{"formula": "MgZn3S4", "sg": "P-43m", "case": "(110) surface", "xc": "r2SCAN+rVV10", "semilocal electron affinity [eV]": 3.53, "semilocal ionisation energy [eV]": 6.46}
{"formula": "thallium oxide (Tl2O)", "sg": "R-3m", "case": "(0001)-oriented surface", "xc": "r2SCAN+rVV10", "semilocal electron affinity [eV]": 4.00, "semilocal ionisation energy [eV]": 4.76}
{"formula": "(110) ZnAl2GeN4 surface", "sg": "I-42m", "xc": "r2SCAN+rVV10", "semilocal electron affinity [eV]": 3.02, "semilocal ionisation energy [eV]": 6.39}
{"formula": "Cu2MgGeSe4", "sg": "I-42m", "case": "(001) surface", "xc": "r2SCAN+rVV10", "semilocal electron affinity [eV]": 4.28, "semilocal ionisation energy [eV]": 4.93}
{"formula": "neodymium cobalt hydride (NdCoH6)", "sg": "R-3m", "case": "(01-12)-oriented surface", "xc": "r2SCAN+rVV10", "remark": "4f levels left out", "semilocal electron affinity [eV]": 4.19, "semilocal ionisation energy [eV]": 6.21}
{"formula": "Ag2ZnSiTe4", "sg": "I-4", "case": "(102) surface", "xc": "r2SCAN", "remark": "a learned potential puts a cut that couldn't be used 0.08 J/m² lower", "semilocal electron affinity [eV]": 4.17, "semilocal ionisation energy [eV]": 5.26}
{"formula": "rubidium cobalt fluoride (Rb3CoF6)", "sg": "Fm-3m", "case": "(111)-oriented surface", "xc": "r2SCAN+rVV10", "remark": "about 1.8 eV more on a face of like energy; the crystal distorts in a learned potential", "semilocal electron affinity [eV]": 0.95, "semilocal ionisation energy [eV]": 3.70}
{"formula": "calcium titanium oxide (Ca2TiO4)", "sg": "Pbam", "case": "(111)-oriented surface", "xc": "r2SCAN", "remark": "the crystal distorts in a learned potential", "semilocal electron affinity [eV]": 1.75, "semilocal ionisation energy [eV]": 4.86}
{"formula": "(111) BaSrZnWO6 surface", "sg": "F-43m", "xc": "r2SCAN+rVV10", "remark": "from the mean of two faces 0.4 eV apart; about 1.5 eV more on a face of like energy; the crystal distorts in a learned potential", "semilocal electron affinity [eV]": 1.55, "semilocal ionisation energy [eV]": 4.88}
{"formula": "cesium nickel arsenide (Cs2NiAs2)", "sg": "Cmcm", "case": "(010)-oriented surface", "xc": "r2SCAN+rVV10", "semilocal electron affinity [eV]": 0.85, "semilocal ionisation energy [eV]": 1.39}
{"formula": "(110) Sr8As5I surface", "sg": "I-4", "xc": "r2SCAN+rVV10", "semilocal electron affinity [eV]": 1.76, "semilocal ionisation energy [eV]": 3.68}
{"formula": "Bi3AlO6", "sg": "Cmc21", "case": "(110) surface", "xc": "r2SCAN", "remark": "the crystal distorts in a learned potential", "semilocal electron affinity [eV]": 2.60, "semilocal ionisation energy [eV]": 5.83}
{"formula": "copper mercury aluminum telluride (CuHg2AlTe4)", "sg": "Pmn21", "case": "(010)-oriented surface", "xc": "r2SCAN+rVV10", "semilocal electron affinity [eV]": 4.39, "semilocal ionisation energy [eV]": 4.91}
{"formula": "AgNbO3", "sg": "C2/m", "case": "(110) surface", "xc": "r2SCAN+rVV10", "semilocal electron affinity [eV]": 5.01, "semilocal ionisation energy [eV]": 7.02}
{"formula": "(110) cubic Pb2MgWO6 surface", "xc": "r2SCAN", "remark": "about 1.1 eV less on a face of like energy; the crystal distorts in a learned potential", "semilocal electron affinity [eV]": 3.75, "semilocal ionisation energy [eV]": 6.61}
{"formula": "Na4(AsO4)(OH)", "sg": "Pnma", "case": "(100)-oriented surface", "xc": "r2SCAN+rVV10", "remark": "about 1.2 eV less on a face of like energy", "semilocal electron affinity [eV]": 2.45, "semilocal ionisation energy [eV]": 6.76}
{"formula": "(311) ordered Ge0.125Si0.875 surface", "sg": "P-43m", "xc": "r2SCAN+rVV10", "semilocal electron affinity [eV]": 4.39, "semilocal ionisation energy [eV]": 4.95}
{"formula": "strontium magnesium titanium oxide (Sr2MgTi3O9)", "sg": "P4/mmm", "case": "(001)-oriented surface", "xc": "r2SCAN+rVV10", "remark": "a learned potential puts a cut that couldn't be used 0.33 J/m² lower; the crystal distorts in a learned potential", "semilocal electron affinity [eV]": 4.52, "semilocal ionisation energy [eV]": 6.82}
{"formula": "Ca2PO3N", "sg": "Pnma", "case": "(010) surface", "xc": "r2SCAN", "remark": "about 1.6 eV less on a face of like energy", "semilocal electron affinity [eV]": 0.86, "semilocal ionisation energy [eV]": 5.43}
{"formula": "calcium hafnium oxide (Ca2HfO4)", "sg": "Pbam", "case": "(111)-oriented surface", "xc": "r2SCAN+rVV10", "semilocal electron affinity [eV]": 0.97, "semilocal ionisation energy [eV]": 5.29}
{"formula": "LiBiS2", "sg": "R-3m", "case": "(10-14) surface", "xc": "r2SCAN+rVV10", "semilocal electron affinity [eV]": 3.17, "semilocal ionisation energy [eV]": 4.88}
{"formula": "rubidium lithium yttrium fluoride (Rb2LiYF6)", "sg": "Fm-3m", "case": "(111)-oriented surface", "xc": "r2SCAN", "remark": "about 1.4 eV more on a face of like energy", "semilocal electron affinity [eV]": -0.50, "semilocal ionisation energy [eV]": 7.59}
{"formula": "(100) GeSiS3 surface", "sg": "P21/c", "xc": "r2SCAN+rVV10", "semilocal electron affinity [eV]": 3.75, "semilocal ionisation energy [eV]": 6.08}
{"formula": "magnesium mercury oxide (Mg5HgO6)", "sg": "C2/m", "case": "(10-1)-oriented surface", "xc": "r2SCAN", "semilocal electron affinity [eV]": 2.41, "semilocal ionisation energy [eV]": 4.56}